Formula, System, Theory, Remark, Surface stress along the 7.33 Å cell edge (tensile positive) [N/m], Surface stress perpendicular to the 7.33 Å cell edge (tensile positive) [N/m], Absolute value of the shear surface stress τxy with x parallel to the 7.33 Å lattice vector [N/m]
freestanding (111)-oriented monoclinic ZrO2 (P21/c) thin film with a thickness of 5 cation layers, "4 H2O(ads) per side per cell, cell area 49 Å²", r2SCAN+rVV10, not checked against measurements, 1.25, -0.61, 0.39